RuFe2Cr12 in I4/m by PET-OMat-S (machine-learned potential) -> bulk modulus 199 GPa
Ba2Ca2PBiO in I4mm, neutral P vacancy, relative to the pure elements, supercell of 35 atoms by AM05 (remark: doubtful: it includes the strain energy of another functional's geometry) -> formation energy 4.1 eV
WAs2 in Cmc2_1, (010) face, t_film = 5.9 Å by r2SCAN -> work function 5.0 eV
Zn2Cd3SeTe4 in I-4m2, (100) face, t_film = 8.8 Å by LDA (remark: doubtful: it includes the strain energy of another functional's geometry) -> surface energy 0.4 J/m²
RhIr2Te6 in C2/m, Bi substituting for Te (next to 3 Ir), 2.78% Bi by LDA -> density of states within about 0.4 eV of the Fermi level 0.327 states/eV per atom
NbTiHfN3 in P3m1 by r2SCAN (remark: doubtful: the result may have an error that comes from the set-up or the analysis) -> density of states within about 0.4 eV of the Fermi level 0.399 states/eV per atom
Ca2Pt3CuAs4 in P-4m2 by HSE06 -> density of states within about 0.4 eV of the Fermi level 0.274 states/eV per atom
TaZnAl2 in P4/mmm, Sn substituting for Ta, 1 in 8 by HSE06 -> density of states within about 0.4 eV of the Fermi level 0.318 states/eV per atom
hexagonal CdTe, Zr atom occupying a Cd lattice site, 1 in every 18 substituted by HSE06 (remark: doubtful) -> net spin moment of the cell 2 μB
Sb2S2Te in R-3m, two-dimensional structure, 1-layer-thick film by HSE06+D3 -> electron affinity 4.7 eV
MnGaGe in P4/nmm, Cu substituting for Ge, 1 in 8 by PET-OMat-S (machine-learned potential) -> substitution energy 0.4 eV
AuSr6Ba2 in Fm-3m, (111) face, t_film = 21.1 Å by HSE03 (remark: doubtful: it includes the strain energy of another functional's geometry) -> surface energy 0.3 J/m²
Ga3Ti2 in P4/m by PET-OMat-S (machine-learned potential) -> formation energy -0.5 eV per atom
ZnBeS2 in Pna2_1, Al atom occupying a Zn lattice site, 1 in every 8 substituted by r2SCAN -> lattice constant a 6.203 Å, lattice constant b 7.315 Å, lattice constant c 5.953 Å, mean distance from the doped site to its 4 nearest neighbours 2.291 Å, change in volume per atom 0.361 %
Ti2Si in I4/mcm, (100) face, t_film = 9.1 Å by PET-MAD-S 1.6 (machine-learned potential) -> surface energy 2.9 J/m²
Cu2Ag in P3_112, (0001) face, t_film = 13.0 Å by HSE06 -> computed band gap 0.0 eV
YbMnSb2 in P4/nmm, Pb substituting for Sb (8-fold site), 1 in 16 by PBEsol (remark: doubtful) -> substitution energy 0.5 eV
Hg5Se3Te2 in Imm2 by PBEsol -> bulk modulus 47 GPa
ZnCu6Pd in P-6m2, Pt atom occupying a Pd lattice site, 1 in every 6 substituted by PBEsol -> substitution energy -0.2 eV
TaZr3S8 in R-3m, neutral native S interstitial, relative to the pure elements, supercell of 24 atoms by r²SCAN+SOC (remark: doubtful: it includes the strain energy of another functional's geometry) -> formation energy 1.4 eV
GaPt2YSi in P4/nmm, (100) face, t_film = 8.3 Å by BEEF-vdW -> density of states within about 0.2 eV of the Fermi level 0.493 states/eV per atom
AuBaSbSe3 in P2_1/m by r²SCAN+SOC (remark: doubtful: it includes the strain energy of another functional's geometry) -> formation energy -0.9 eV per atom
Sn2Mg6Ba in P4/mmm, Li atom occupying a Mg lattice site (14-fold site), 1 in every 24 substituted by r2SCAN -> substitution energy -0.2 eV
Au2Pd7 in P-31m, neutral Au antisite on the Pd site (next to 2 Au and 10 Pd), 27-atom supercell, Au-rich conditions by MACE-MPA-0 (machine-learned potential) -> formation energy -0.2 eV
ZrHfCu4Te6 in Cm by PBEsol -> mean distance from Hf to its 9 nearest neighbours 2.908 Å, mean distance from Zr to its 9 nearest neighbours 2.920 Å
Sn2Zn2NaK3 in Pm, neutral H in an interstitial position, supercell of 32 atoms by PBEsol+D3(BJ) -> computed widest gap near the Fermi level 0.224 eV, computed gap between filled and empty levels 0.000 eV
NiCuO2 in C2/m, (100) face, t_film = 9.7 Å by r2SCAN (remark: doubtful) -> largest spin moment on one atom 1.559 μB, density of states within about 0.2 eV of the Fermi level 0.262 states/eV per atom, spin polarisation near the Fermi level -28.48 %
Ag3CuGe2S6 in P1 by PET-OMAD-S (machine-learned potential) -> formation energy -0.3 eV per atom
RhCoMo6 in Pm-3 by SevenNet-0 (machine-learned potential) -> volume 15 Å³ per atom
ZrTl4Te4 in C2/m, neutral Tl vacancy (5-fold site), relative to the pure elements, supercell of 27 atoms by OFR2 (remark: doubtful: it includes the strain energy of another functional's geometry) -> formation energy 1.1 eV
Nb2NiS4Se2 in C2/m, two-dimensional structure, 1-layer-thick film by PBEsol -> work function 5.4 eV
NiPdCaSrAs4 in P1 by LDA -> density of states within about 0.4 eV of the Fermi level 0.386 states/eV per atom